Q: What does r²SCAN give for Sr2PtZn7 (P-4m2)?
A: The real part of the relative permittivity at 633 nm is -15 and the imaginary part of the relative permittivity at 633 nm is 11.

Q: What does r²SCAN give for Ir2PtB2 (I4/mmm)?
A: The real part of the relative permittivity at 633 nm is -6.3 and the imaginary part of the relative permittivity at 633 nm is 22.

Task: estimate the r²SCAN result for Ni4Ca2Sb3As (P-4m2, No. 115).
Answer: real part of the relative permittivity at 633 nm -3.2 and imaginary part of the relative permittivity at 633 nm 8.6

Task: estimate the r²SCAN result for Zn2PdMg5 (I4/mcm, No. 140).
Answer: real part of the relative permittivity at 633 nm -29 and imaginary part of the relative permittivity at 633 nm 13

Task: estimate the r²SCAN result for SnAu2Mg4 (R-3m, No. 166).
Answer: real part of the relative permittivity at 633 nm -14 and imaginary part of the relative permittivity at 633 nm 27

Q: What does r²SCAN give for AgCu2Zr2 (P4/mbm, No. 127)?
A: The real part of the relative permittivity at 633 nm is 0.49 and the imaginary part of the relative permittivity at 633 nm is 17.

Task: estimate the r²SCAN result for Ga8Ni3Sr3 (Immm, No. 71).
Answer: real part of the relative permittivity at 633 nm -3.1 and imaginary part of the relative permittivity at 633 nm 21

Q: What does r²SCAN give for AlPdNiZr (P-3m1, No. 164)?
A: The real part of the relative permittivity at 633 nm is 6.7 and the imaginary part of the relative permittivity at 633 nm is 12.

Q: What does r²SCAN+rVV10 give for MoSb (P4/nmm, No. 129)?
A: The real part of the relative permittivity at 633 nm is 9.2 and the imaginary part of the relative permittivity at 633 nm is 35.

Task: estimate the r²SCAN result for GaPd12La4 (Im-3m, No. 229).
Answer: real part of the relative permittivity at 633 nm 9.7 and imaginary part of the relative permittivity at 633 nm 16

Task: estimate the r²SCAN+rVV10 result for Y6AsTe3S2 (C2/m).
Answer: real part of the relative permittivity at 633 nm -0.73 and imaginary part of the relative permittivity at 633 nm 11

Task: estimate the r²SCAN result for Ga3Pt2Mg4 (C2/m, No. 12).
Answer: real part of the relative permittivity at 633 nm -8.0 and imaginary part of the relative permittivity at 633 nm 20

Task: estimate the r²SCAN result for ZnBaSbF (P4/nmm, No. 129).
Answer: real part of the relative permittivity at 633 nm 13 and imaginary part of the relative permittivity at 633 nm 0.81

Q: What does r²SCAN give for Ba4YNb3O12 (Im-3m)?
A: The real part of the relative permittivity at 633 nm is 2.4 and the imaginary part of the relative permittivity at 633 nm is 0.21.

Q: What does r²SCAN give for CuCoHf4 (P4/mmm, No. 123)?
A: The real part of the relative permittivity at 633 nm is 2.8 and the imaginary part of the relative permittivity at 633 nm is 22.

Q: What does r²SCAN+rVV10 give for NbTa3Se2 (P4mm, No. 99)?
A: The real part of the relative permittivity at 633 nm is -1.9 and the imaginary part of the relative permittivity at 633 nm is 16.

Task: estimate the r²SCAN result for GaLaSi (P3m1, No. 156).
Answer: real part of the relative permittivity at 633 nm 0.61 and imaginary part of the relative permittivity at 633 nm 18

Q: What does r²SCAN+rVV10 give for InSbS2 (R-3m, No. 166)?
A: The real part of the relative permittivity at 633 nm is 8.8 and the imaginary part of the relative permittivity at 633 nm is 9.1.

Task: estimate the r²SCAN result for AuPt4 (Immm, No. 71).
Answer: real part of the relative permittivity at 633 nm -22 and imaginary part of the relative permittivity at 633 nm 21

Task: estimate the r²SCAN result for Rh3MgSr2As4 (P-4m2, No. 115).
Answer: real part of the relative permittivity at 633 nm -5.3 and imaginary part of the relative permittivity at 633 nm 7.8

Q: What does r²SCAN give for Ir4Sr3Si4 (I-43m, No. 217)?
A: The real part of the relative permittivity at 633 nm is 2.2 and the imaginary part of the relative permittivity at 633 nm is 10.

Q: What does r²SCAN+rVV10 give for BiPtCa2 (P4/mmm, No. 123)?
A: The real part of the relative permittivity at 633 nm is -5.5 and the imaginary part of the relative permittivity at 633 nm is 12.

Task: estimate the r²SCAN result for NiLaB4 (I4/mmm, No. 139).
Answer: real part of the relative permittivity at 633 nm 1.3 and imaginary part of the relative permittivity at 633 nm 14

Task: estimate the r²SCAN result for Ni3SrGe2 (P6_3/mmc, No. 194).
Answer: real part of the relative permittivity at 633 nm -2.8 and imaginary part of the relative permittivity at 633 nm 10

Q: What does r²SCAN give for CuRh4Ca2Sb3 (P-4m2, No. 115)?
A: The real part of the relative permittivity at 633 nm is -3.5 and the imaginary part of the relative permittivity at 633 nm is 13.

Task: estimate the r²SCAN result for CuNiSc2C (P4/mmm, No. 123).
Answer: real part of the relative permittivity at 633 nm 3.0 and imaginary part of the relative permittivity at 633 nm 15

Task: estimate the r²SCAN result for LaCuAu11 (C2/m).
Answer: real part of the relative permittivity at 633 nm -10 and imaginary part of the relative permittivity at 633 nm 14

Task: estimate the r²SCAN result for Pd2La (P6/mmm, No. 191).
Answer: real part of the relative permittivity at 633 nm 12 and imaginary part of the relative permittivity at 633 nm 20

Q: What does r²SCAN give for RuCaRa2O6 (Fm-3m, No. 225)?
A: The real part of the relative permittivity at 633 nm is 6.8 and the imaginary part of the relative permittivity at 633 nm is 3.6.

Task: estimate the r²SCAN result for ZrMgY (Pmmn, No. 59).
Answer: real part of the relative permittivity at 633 nm -9.2 and imaginary part of the relative permittivity at 633 nm 24

Task: estimate the r²SCAN result for SnTl2La (P4/mmm, No. 123).
Answer: real part of the relative permittivity at 633 nm -16 and imaginary part of the relative permittivity at 633 nm 18

Q: What does r²SCAN give for IrNi2B (Cmcm, No. 63)?
A: The real part of the relative permittivity at 633 nm is -9.9 and the imaginary part of the relative permittivity at 633 nm is 25.